* Fe2Pt2Ni (space group I4mm): DFT-LDA magnetic moment per atom 1.29 Bohr magnetons per atom
* hexagonal V₂SrBaO₆ (space group No. 187), ferromagnetic (0001) planes stacked antiferromagnetically: DFT (PBEsol) magnetic moment per atom 0.00 Bohr magnetons per atom
* MnO2 (space group P42nm), +3% biaxial strain in the (001) plane, other dimensions held: PBEsol+U magnetic moment per atom 0.00 Bohr magnetons per atom
* tetragonal VLi₂Se₂ (space group No. 115), ferromagnetic (100) planes stacked antiferromagnetically: HSE06 hybrid DFT magnetic moment per atom 0.00 Bohr magnetons per atom
* TiF3 (space group Pm-3m): DFT (PBE) magnetic moment per atom 0.25 Bohr magnetons per atom
* monoclinic Fe₂CsP₆O₁₈ (space group No. 8): r2SCAN meta-GGA magnetic moment per atom 0.33 Bohr magnetons per atom
* rhombohedral V₃MnLi₂O₈ (space group No. 160), under uniaxial strain of -0.5% in the [0001] direction: revTPSS magnetic moment per atom 0.57 Bohr magnetons per atom
* monoclinic VTi₃O₆ (space group No. 6), under uniaxial strain of -1% in the [010] direction: DFT (PBEsol) magnetic moment per atom 0.01 Bohr magnetons per atom
* cubic AlFeCo₂ (space group No. 225), uniaxial [001] strain of +1.5%, laterally clamped: vdW-DF-cx magnetic moment per atom 1.24 Bohr magnetons per atom [experiment: unstrained AlFeCo2 (Heusler, Fm-3m): saturation moment per atom 1.24 μB]
* monoclinic V₂NbHfO₈ (space group No. 3), moments aligned ferromagnetically: r2SCAN meta-GGA magnetic moment per atom 0.25 Bohr magnetons per atom
* cubic Au₃Eu (space group No. 225): DFT (PBEsol) magnetic moment per atom 1.68 Bohr magnetons per atom
* tetragonal Ni₃Co₃FePd (space group No. 99): DFT (PBE) magnetic moment per atom 1.26 Bohr magnetons per atom
* Li2MnTi3O8 (space group R-3m): PBE+U magnetic moment per atom 0.00 Bohr magnetons per atom
* tetragonal MnCs₃F₇ (space group No. 127): PBE+U magnetic moment per atom 0.27 Bohr magnetons per atom
* VSn₂Se₆, isolated sheet: DFT-LDA magnetic moment per atom 0.09 Bohr magnetons per atom
* monoclinic FeOCl (space group No. 13): LDA+U magnetic moment per atom 0.00 Bohr magnetons per atom
* tetragonal Mn₂BaSb₂ (space group No. 139): WC (remark: not the ground state) magnetic moment per atom 1.40 Bohr magnetons per atom
* cubic TiCo (space group No. 221), keeping the CoFe lattice: r2SCAN+rVV10 (remark: doubtful) magnetic moment per atom 0.44 Bohr magnetons per atom
* Hf3Fe2Si3 (space group Cmcm): DFT (PBE) magnetic moment per atom 0.00 Bohr magnetons per atom
* rhombohedral SnBi₂NiO₆ (space group No. 146): PBEsol0 magnetic moment per atom 0.20 Bohr magnetons per atom
* hexagonal VHI (space group No. 194), P = 8 GPa: r2SCAN meta-GGA magnetic moment per atom 1.00 Bohr magnetons per atom
* HfNi12Ga3 (space group P4/mmm), +1% biaxial strain in the (001) plane: DFT (PBE) magnetic moment per atom 0.00 Bohr magnetons per atom
* B2 RhFe (space group No. 221): r2SCAN meta-GGA magnetic moment per atom 2.20 Bohr magnetons per atom [experiment: saturation moment per atom 1.85 μB (CsCl-type, polycrystal, 52.0 at.% Rh; high-temperature ferromagnetic phase, extrapolated to 0 K, magnetization)]
* orthorhombic NiPtFe₂ (space group No. 47), keeping the Fe₂PtPd lattice: PW91 magnetic moment per atom 1.72 Bohr magnetons per atom